Calculated properties

InGa2As3 (Cc) by a fit to the RPA's screening (on r²SCAN's bands) -> range-separation parameter μ 1.18 Å⁻¹
Ag$_{8}$Pt(BC$_{4}$N$_{4}$)$_{7}$(CN)$_{4}$ (Cm) by PBE0 -> calculated min. direct gap 1.87 eV, mass per unit volume 2.10 g/cc, energy relative to competing phases 588 meV/atom
double perovskite tricalcium tungstate(10$\bar{2}$) surface by r²SCAN (remark: perhaps lowered by a distortion) -> E$_{surf}$ 1.1 J/m^2
TaBeB(20$\bar{2}$3) surface (P6$_{3}$/mmc) by r²SCAN -> E$_{surf}$ 3.6 J/m^2
SrMg$_{8}$Ga$_{4}$ (I4/mmm), species: O2 by r²SCAN -> −ΔE$_{rxn}$ for O$_{2}$ uptake 11.89 eV per molecule, gravimetric O$_{2}$ uptake in the first step 2.9 %
InHf$_{6}$N$_{4}$ (Cmcm) by r²SCAN -> formation energy per atom -1.4 eV per atom
BaIrZn$_{3}$ (I4mm) by r²SCAN -> volume 22 Å³/atom
Ba$_{3}$Ge$_{2}$S$_{7}$ (P2$_{1}$/c) by r²SCAN+rVV10 -> magnetic moment per atom 0.0 Bohr magnetons per atom
LiTa3O8 (P21/c) by HSE06 -> calculated min. direct gap 5.33 eV, mass per unit volume 8.18 g/cc, energy relative to competing phases -6 meV/atom
rhombohedral erbium oxide fluoride by r²SCAN (remark: 4f moments left out) -> magnetic moment per atom 0.0 Bohr magnetons per atom
ZnTc2O8 (P-3m1) by rev-vdW-DF2 -> formation energy per atom -1.5 eV per atom
TmBiTe3 (R3m), (01-18) surface by r²SCAN+U+rVV10 -> E$_{surf}$ 0.5 J/m^2
Sc2Ta2C3 (C2/m) by r²SCAN -> volume 14 Å³/atom
PdIn$_{36}$Te$_{17}$Se$_{18}$ (P3m1) by r²SCAN+rVV10 -> calculated energy gap 0.6 eV
YScO2(O2) (Cm) by r²SCAN -> mass per unit volume 4.67 g/cc, energy relative to competing phases 77 meV/atom, cohesion energy 6.39 eV per atom
AgCuCdSiSe$_{4}$ (I$\bar{4}$) by r²SCAN+rVV10 -> percentage area of the main crystallographic form in the equilibrium habit 64 %, Wulff shape flatness 1, elongation of the equilibrium morphology 1.15, sphericity of the Wulff shape 0.93, E$_{f}$ of a 5 nm nanoparticle -0.342 eV per atom